Calculated properties

Calculations on CaZnAsI in R3m with PET-MAD-S 1.6+D3(BJ) (machine-learned potential) (remark: doubtful: it relaxed to a cell whose proportions differ from the given one's by over 8%) yield an E_f of -1.17 eV atom⁻¹.